{"compound": "C1b MnPtSb", "method": "GGA-PBE", "density of states N(E) averaged over approximately EF ± 0.2 eV [states/eV per atom]": 0.271, "average Fermi velocity [10⁵ m/s]": 7.815, "spin polarisation of the electronic states near the Fermi level [%]": 72.13, "highest spin magnetic moment among all atomic sites [μB]": 4.042, "lab value": "ordered moment 4.02 μB (half-Heusler, for Mn, spin moment only, XMCD sum rules)"}
{"compound": "TiZrS4", "space_group": "P-3m1, #164", "system": "biaxial ε∥ = +1.2%, (0001) plane", "method": "PBE+D3(BJ)", "remark": "without LO-TO splitting", "highest optical phonon frequency at Γ [cm⁻¹]": 358}
{"compound": "Al2AsN", "space_group": "P4/mmm, #123", "system": "ε = -4.5% along [100], all other strain components zero", "method": "r2SCAN meta-GGA", "lowest zone-centre optic mode frequency (negative when imaginary) [cm⁻¹]": -342.8}
{"compound": "AuAgBa2Sb2", "space_group": "P-6m2, #187", "method": "DFT-LDA", "volume per atom [Å^3/atom]": 29.3}
{"compound": "CoCd2MgO4", "space_group": "P3m1, #156", "method": "DFT-LDA", "remark": "not the ground state", "volume per atom [Å^3/atom]": 13.2}
{"compound": "Ni2Mn", "space_group": "I4/mmm, #139", "method": "PET-OMat-S (machine-learned potential)", "formation energy from the elements [eV atom⁻¹]": -0.02}
{"compound": "ZrSi3O8", "space_group": "Fmm2, #42", "system": "uniaxial strain ∥ [001]: -3%", "method": "GGA-PBE", "energy difference ΔE with respect to the unstrained lattice [meV/atom]": 4.218, "uniaxial stress (+ tensile, − compressive) [GPa]": -1.969}
{"compound": "AlBN2", "space_group": "P3m1, #156", "system": "(0001) plane strained biaxially by -4.5%, remaining dimensions unchanged", "method": "GGA-PBE", "remark": "without LO-TO splitting", "highest optical phonon frequency at Γ [cm⁻¹]": 1189}